{"compound": "added oxygen atom in amorphous Ta4N5", "system": "arithmetic mean over the sampled cells, lowest-energy position", "method": "r²SCAN", "remark": "a most stable site has a host atom moved to another place, and a lower one may have been missed; a learned potential made the glass", "coordination number of O": 3.7}